Simulation summary

RPBE gives the (110) Fe3PtSb8 surface [P2/m] a DFT (RPBE) adsorption energy for H* of 0.03 eV, a *OH adsorption energy ΔE from RPBE of 0.29 eV and a H adsorption energy minus OH adsorption energy (RPBE) of -0.26 eV.
RPBE gives the (130) Hf3BeN surface [Cmcm] a DFT (RPBE) adsorption energy for H* of -1.059 eV.
RPBE predicts that Mg6GaSn2 [Immm] has a DFT (RPBE) adsorption energy for H* of -0.07 eV.
RPBE predicts that the (100) BiNiSe surface [P2_13] has a DFT (RPBE) adsorption energy for H* of 0.18 eV, a *OH adsorption energy ΔE from RPBE of 0.64 eV and a H adsorption energy minus OH adsorption energy (RPBE) of -0.46 eV.
RPBE predicts that the (0001) Pd3InGa2 surface [P6/mmm] has a DFT (RPBE) adsorption energy for H* of -0.081 eV, a *CO adsorption energy ΔE from RPBE of -0.25 eV and a H adsorption energy minus CO adsorption energy (RPBE) of 0.17 eV.
RPBE gives the (001) Cs3Au surface [C2/m] a DFT (RPBE) adsorption energy for H* of 0.14 eV.
RPBE gives the (01-13) Fe3Co4Ge2 surface [P-3m1] (slab: large) a DFT (RPBE) adsorption energy for H* of -0.57 eV, a DFT (RPBE) adsorption energy for N* of -0.57 eV and a RPBE adsorption energy of H relative to that of N of 0.00 eV.
RPBE predicts that the (101) SrPtBi2 surface [P4/nmm] has a DFT (RPBE) adsorption energy for H* of -0.112 eV, a *CO adsorption energy ΔE from RPBE of -0.85 eV and a H adsorption energy minus CO adsorption energy (RPBE) of 0.74 eV.
RPBE gives the (10-14) Ni3Si4 surface [R-3m] a DFT (RPBE) adsorption energy for H* of -0.37 eV.
RPBE predicts that the (20-21) LiNi6Si4 surface [P-6m2] has a DFT (RPBE) adsorption energy for H* of -0.57 eV, a *OH adsorption energy ΔE from RPBE of -0.69 eV and a H adsorption energy minus OH adsorption energy (RPBE) of 0.12 eV.
RPBE gives the (111) surface of MnCo7 [Fm-3m] a DFT (RPBE) adsorption energy for H* of -0.49 eV, a DFT (RPBE) adsorption energy for O* of -0.30 eV and a RPBE adsorption energy of H relative to that of O of -0.19 eV.
RPBE predicts that the (10-12) PrPt4B surface [P6/mmm] (slab: large) has a DFT (RPBE) adsorption energy for H* of -0.47 eV, a DFT (RPBE) adsorption energy for S* of -1.712 eV and a RPBE adsorption energy of H relative to that of S of 1.24 eV.
RPBE predicts that the (0001) Y3MnAu5 surface [R-3] (slab: large) has a DFT (RPBE) adsorption energy for H* of -0.065 eV.
RPBE predicts that the (010) surface of Y2CoSn6 [Cmmm] has a DFT (RPBE) adsorption energy for H* of -0.04 eV.
RPBE predicts that the (100) Ti3InB surface [Pm-3m] has a DFT (RPBE) adsorption energy for H* of -0.78 eV.
RPBE gives the (010) BiSc3Te2 surface [Immm] (slab: large) a DFT (RPBE) adsorption energy for H* of 0.11 eV.
RPBE predicts that the (101) Fe2NiB surface [Pnma] has a DFT (RPBE) adsorption energy for H* of -0.70 eV, a DFT (RPBE) adsorption energy for S* of -2.30 eV and a RPBE adsorption energy of H relative to that of S of 1.60 eV.
RPBE gives the (01-111) surface of CaSn3Te4 [R-3m] a DFT (RPBE) adsorption energy for H* of 1.08 eV.
RPBE predicts that the (10-10) La3CuGeS7 surface [P6_3] has a DFT (RPBE) adsorption energy for H* of 0.43 eV.
RPBE gives the (001) surface of Cu2HgSnTe4 [I-42m] (remark: relaxed again to a volume 10% larger than its try's) a DFT (RPBE) adsorption energy for H* of 0.96 eV, a *OH adsorption energy ΔE from RPBE of 1.28 eV and a H adsorption energy minus OH adsorption energy (RPBE) of -0.33 eV.
RPBE predicts that the (210) FeB-type zirconium monogermanide surface has a DFT (RPBE) adsorption energy for H* of 0.00 eV, a DFT (RPBE) adsorption energy for Cl* of -1.40 eV and a RPBE adsorption energy of H relative to that of Cl of 1.40 eV.
RPBE gives the (11-2) Ta5NbC4 surface [C2/m] a DFT (RPBE) adsorption energy for H* of -1.10 eV.
RPBE gives the (001) CuAuSn surface [I4/mmm] a DFT (RPBE) adsorption energy for H* of 0.44 eV, a DFT (RPBE) adsorption energy for O* of 1.81 eV and a RPBE adsorption energy of H relative to that of O of -1.38 eV.
RPBE gives Ti2Ge [I4/mcm] (slab: large) a DFT (RPBE) adsorption energy for H* of -0.95 eV.
RPBE gives the (210) FeB-type titanium monosilicide surface [Pnma] a DFT (RPBE) adsorption energy for H* of -0.08 eV.
RPBE predicts that the (100) Co5O8 surface [F-43m] has a DFT (RPBE) adsorption energy for H* of -0.94 eV, a *OOH adsorption energy ΔE from RPBE of 3.786 eV and a H adsorption energy minus OOH adsorption energy (RPBE) of -4.73 eV.
RPBE gives the (001) surface of Zr6Ni2N [C2/m] a DFT (RPBE) adsorption energy for H* of -0.88 eV.
RPBE predicts that the (101) MnP-type molybdenum monoarsenide surface has a DFT (RPBE) adsorption energy for H* of -0.58 eV, a DFT (RPBE) adsorption energy for O* of -0.36 eV and a RPBE adsorption energy of H relative to that of O of -0.22 eV.
RPBE predicts that the (10-10) LaNi3In2 surface [P-62m] has a DFT (RPBE) adsorption energy for H* of -0.34 eV.
RPBE gives the (100) cadmium diarsenide surface [P2_1/c] (remark: relaxed again to a volume 10% larger than its try's) a DFT (RPBE) adsorption energy for H* of 0.82 eV.
RPBE predicts that the (100) Fe2Co3Al surface [Cmmm] (slab: large) has a DFT (RPBE) adsorption energy for H* of -0.51 eV.
RPBE predicts that the (101) Ta3WMoAs4 surface [Cm] (slab: large) has a DFT (RPBE) adsorption energy for H* of -0.295 eV.